A Ga atom (bonded to 4 O at 1.83 to 1.85 Å) in a-Ga-Zn-O (cation ratio Ga:Zn = 1:1) (defect-free, quenched sample 1) was studied in r²SCAN with semicore states (remark: such values missed their lab check; a learned potential made the glass), where its ⁷¹Ga quadrupole coupling constant (C_Q) equals -17.8 MHz.
An O atom (bonded to 1 In, 1 Ga and 1 Zn; 2.56 Å from the defect) at interstitial H (charge -1; as H on metal; nearest metals Zn at 1.7 Å, Zn at 1.7 Å, In at 2.5 Å, Ga at 3.0 Å and Zn at 3.2 Å) in amorphous In-Ga-Zn oxide (In:Ga:Zn = 2:1:1) was studied in DFT (r2SCAN) (remark: such values missed their lab check; a learned potential made the glass; usually not the lowest form at this charge), where its ¹⁷O QCC (C_Q) equals 5.26 MHz and its asymmetry η<sub>Q</sub> of the quadrupole coupling tensor equals 0.36.
EtNH2 adsorbed on Ir(111), with a quarter layer of O in fcc hollows (2×2) (coverage 0.98 per nm², intact) was studied in r²SCAN+rVV10, where its net charge of the adsorbed species by Bader partitioning equals 0.27 e and its ΔWF on adsorption equals -1.18 eV.
Hf on Si's site in Si2ON2 (Cmc21) was studied in DD-RSH-CAM (remark: spin-orbit coupling matters here, and is left out; less sure for a partly filled d or f shell; a charge may not be stable; the carriers may be the host's own; the host's gap may be too wide), where its triple acceptor level (2-/3-) above E<sub>v</sub> equals 7.89 eV and its triple acceptor level (2-/3-) below E<sub>c</sub> equals 0.22 eV.